First-principles data

| Compound | Symmetry | System | Method | Remark | Result |
|---|---|---|---|---|---|
| rhombohedral Zr₆BI₁₂ | R3̄, #148 | neutral antisite Zr on the I sublattice (3-fold site), simulation box of 38 atoms | BEEF-vdW | - | electronic density of states near the Fermi level (within about 0.4 eV) 0.326 states/eV per atom |
| monoclinic Pb₃CdSSe₃ | Cm, #8 | (010) slab, 8.4 Å slab | DFT (LDA) | - | EA 3.7 eV |
| tetragonal intermetallic Ta₄W₅ | I4/mmm, #139 | (101) slab, 12.1 Å slab | r2SCAN+SOC | doubtful: it includes the strain energy of another functional's geometry | E_surf 3.6 J m-2 |
| trigonal In₂Ga₂P₃As | P3m1, #156 | (112̄0) slab, 10.1 Å slab | DFT (LDA) | - | calculated band gap E_g 1.1 eV |
| rhombohedral scandium aluminum nitride Sc₆AlN₇ | R3̄, #148 | C at the N position (next to 6 Sc), site fraction 1/14 | DFT (r2SCAN) | - | cell length a 8.340 Å; unit cell dimension c 7.719 Å; average distance from the dopant site to its 6 nearest neighbors 2.259 Å; relative change in volume per atom 0.879 % |
| triclinic indium gallium aluminum antimonide InGaAl₄Sb₆ | P1, #1 | neutral Al vacancy (site 4 of 4), 24-atom cell, chemical potentials of the pure elements | DFT (r2SCAN) | doubtful | formation energy E_f 2.7 eV |
| SnZn2Sb2 | I4cm | (100) surface, 12.5 Å film | hybrid DFT (HSE06) | - | electronic density of states near the Fermi level (within about 0.2 eV) 0.267 states/eV per atom |
| rhombohedral Y₂GeCl₂ | R3̄m, #166 | two-dimensional crystal, 3 layers thick | rVV10 | doubtful: the gap is so narrow that the bands may be crossed or inverted | calculated lowest direct bandgap 0.503 eV |
| orthorhombic V₃SiC | Cmcm, #63 | P at the C position, site fraction 1/6 | DFT (r2SCAN) | - | cell length a 3.114 Å; b lattice parameter 9.675 Å; unit cell dimension c 7.851 Å; average distance from the dopant site to its 6 nearest neighbors 2.199 Å; relative change in volume per atom 3.229 % |
| tetragonal W₃GeSi₅ | I4mm, #107 | (110) slab, 6.8 Å slab | PET-MAD-S 1.6 (machine-learned potential) | - | E_surf 2.1 J m-2 |
| Sc8C2O | C2/m | neutral C vacancy, 33-atom cell | DFT (r2SCAN) | - | electronic density of states near the Fermi level (within about 0.4 eV) 1.072 states/eV per atom |
| monoclinic BaAgAsTe₃ | P2₁/m, #11 | (110) slab, 7.8 Å slab | rev-vdW-DF2 | - | EA 3.5 eV |
| hcp Co | P63/mmc | Ge substituting for Co, 2.78% Ge | DFT (PBEsol) | - | electronic density of states near the Fermi level (within about 0.4 eV) 0.995 states/eV per atom; spin polarization near the Fermi level -43.01 % |
| tetragonal intermetallic FePt₄Pd₄ | I4/mmm, #139 | (110) slab, 11.6 Å slab | DFT (PBEsol) | - | net magnetization 0.6 μ_B/atom |
| rhombohedral zinc tantalum niobium nitride Zn₂Ta₃NbN₈ | R3̄m, #166 | - | DFT (LDA) | - | heat of formation -1.4 eV atom⁻¹ |
| orthorhombic intermetallic AuCuZn₂ | Pmmn, #59 | - | r2SCAN+rVV10 | - | electronic density of states near the Fermi level (within about 0.4 eV) 0.252 states/eV per atom |
| orthorhombic intermetallic CrIr | Cmmm, #65 | (100) slab, 8.6 Å slab | DFT (PBEsol) | - | electronic density of states near the Fermi level (within about 0.2 eV) 1.170 states/eV per atom; spin polarization near the Fermi level -0.74 %; largest single-site spin moment (m_max) 1.285 μB |
| orthorhombic strontium copper germanide Sr₃Cu₂Ge₃ | Cmcm, #63 | neutral Ge interstitial, 32-atom cell, chemical potentials of the pure elements | optB88-vdW | doubtful: it includes the strain energy of another functional's geometry | formation energy E_f 0.5 eV |
| hexagonal WMo₃S₂Se₆ | P6̄m2, #187 | Te at the S position, site fraction 1/6 | GFN1-xTB (tight binding) | doubtful: it relaxed to a cell whose proportions differ from the given one's by over 8% | calculated widest DOS gap near the Fermi level E_F 0.345 eV; calculated occupied-unoccupied gap 0.345 eV |
| AgSCO3F3 | R-3 | sheet, 2 layers | SevenNet-l3i5+D3(BJ) (machine-learned potential) | - | cleaving energy 0.1 J m-2 |
| HfB12 | Fm-3m | - | DFT (LDA) | - | heat of formation -0.2 eV atom⁻¹ |
| monoclinic intermetallic AuSn₂ | C2/c, #15 | - | hybrid DFT (HSE06) | - | electronic density of states near the Fermi level (within about 0.4 eV) 0.372 states/eV per atom |
| rhombohedral HfGe₅N₈ | R3̄m, #166 | neutral interstitial H, 28-atom cell, chemical potentials of the pure elements | PET-MAD-S 1.6 (machine-learned potential) | - | formation energy E_f 0.4 eV |
| tetragonal calcium zinc copper germanide Ca₂Zn₁₁CuGe₄ | I4/mmm, #139 | - | N12 | - | electronic density of states near the Fermi level (within about 0.4 eV) 0.240 states/eV per atom |